Formula; Space group; Case; Method; Remark; Result
Nb5Ir; C2/m; -; rev-vdW-DF2; doubtful: it includes the strain energy of another functional's geometry; formation energy -0.27 eV/atom
W2IrAg; Pmm2; at 4 GPa; r²SCAN; -; "density of states within about 0.2 eV of the Fermi level 0.622 states/eV per atom; mean Fermi velocity 4.113 10⁵ m/s"